Computed values

According to HSE06 on r²SCAN+rVV10 geometries, an isolated slab with 8 metal-atom layers built from bulk ferroelectric Pca21 ZrO$_2$ in the (110) orientation (polar axis c, with 3 × (O replaced by NH) on each face per 37 Å² cell) (remark: this method missed its lab check; sensitive to the arrangement of H; the k-mesh can miss a band edge) has a bulk-referenced IP of the surface with the higher vacuum energy of 6.75 eV and a bulk-based ionization potential (IP) of the surface with lower E$_{vac}$ of 6.23 eV.
At the HSE06 on r²SCAN+rVV10 geometries level, a free-standing (112) slab of tetragonal (P42/nmc) HfO$_2$ with 8 cation layers (indexed on a 3.6 × 3.6 × 5.2 Å cell, with 1 × (O replaced by 2 F) on each face per 36 Å² cell) (remark: not checked against measurements; it may have no barrier to the lower form; only metastable; the k-mesh can miss a band edge) shows an ionisation potential averaged over the two faces of 9.50 eV, an electron affinity averaged over both surfaces of 3.47 eV and a calculated energy band gap (counting any surface states) of 6.04 eV.
At the r²SCAN+rVV10 level, an M-phase (P21/c) Hf$_{0.5}$Zr$_{0.5}$O$_2$ (111) film with 5 layers of metal ions and vacuum on both sides (Hf and Zr in alternate planes, in-plane lattice relaxed, with areas as cut, bare) (remark: not checked against measurements; the k-mesh can miss a band edge) shows an ionisation potential averaged over the two faces of 7.20 eV, an electron affinity averaged over both surfaces of 2.88 eV and a calculated energy band gap (counting any surface states) of 4.31 eV.